c-In2O3, O_i-Mo_In pair, charge 0, spin 1/2, on the In site with 6 O at a mean 2.19 Å, about C1 symmetry, nucleus: In with 6 O at 2.12 to 2.22 Å, 3.66 Å from the atom with the most spin by DD-PBE0 on HSE06 geometries → NQCC of ¹¹⁵In 226 MHz, net unpaired spin inside the atomic Voronoi polyhedron 0.003 electrons
InGaZnO4 [P2/m], Os_Ga defect, Ga and Zn ordered in rows, charge 0, spin 3/2, about Cs symmetry, nucleus: In with 6 O at 2.14 to 2.24 Å, 3.63 Å from the atom with the most spin, mean of 2 alike by HSE06 → NQCC of ¹¹⁵In 167 MHz, EFG asymmetry (Vxx − Vyy)/Vzz 0.70, net unpaired spin inside the atomic Voronoi polyhedron 0.003 electrons, s-orbital spin population in the atom's PAW sphere 0.002 electrons, site-projected net spin of p character (PAW sphere) 0.002 electrons, integrated d spin density inside the atomic PAW sphere 0.001 electrons
monoclinic HfO2, Sn_Hf-In_Hf pair, charge 0, spin 1/2, about C1 symmetry, nucleus: In with 7 O at 2.10 to 2.38 Å, part of the defect, 2.22 Å from the atom with the most spin by DD-PBE0 on HSE06 geometries (remark: a lower, rearranged state exists) → NQCC of ¹¹⁵In 118 MHz, net unpaired spin inside the atomic Voronoi polyhedron -0.004 electrons
wurtzite GaN, V_N-In_Ga pair, charge +2, spin 1/2, about Cs symmetry, nucleus: In with 3 N at 2.10 to 2.11 Å, part of the defect and with the most spin by HSE06 → NQCC of ¹¹⁵In 389 MHz, EFG asymmetry (Vxx − Vyy)/Vzz 0.10, net unpaired spin inside the atomic Voronoi polyhedron 0.249 electrons, s-orbital spin population in the atom's PAW sphere 0.028 electrons, site-projected net spin of p character (PAW sphere) 0.087 electrons, integrated d spin density inside the atomic PAW sphere 0.007 electrons
rutile SnO2 [P42/mnm], In on Sn's site next to N on O's site, charge +3, spin 1/2, about C1 symmetry, nucleus: In with 4 O at 1.97 to 2.23 Å and 1 N at 2.29 Å, part of the defect, 2.29 Å from the atom with the most spin by r2SCAN on HSE06 geometries → NQCC of ¹¹⁵In 305 MHz, net unpaired spin inside the atomic Voronoi polyhedron 0.019 electrons